Calculated properties

Within MACE-MPA-0 (machine-learned potential), a neutral H interstitial in Sc2InAlO6 [R3] (40-atom cell, from the pure elements) is found to have a formation energy of 0.2 eV.
Within GGA-PBEsol, Zr2CSi [Pmc21] is found to have a N(E) within ~0.4 eV of EF of 0.306 states/eV per atom.
SnGeSeTe [R3m] was studied in rev-vdW-DF2, where its enthalpy of formation equals -0.3 eV atom⁻¹.
Within GGA-PBEsol, a neutral C-on-N antisite in Nb2CN [P-3m1] (under +2% of biaxial strain in the (0001) plane, 36-atom cell, from the pure elements) is found to have a formation energy of 1.6 eV.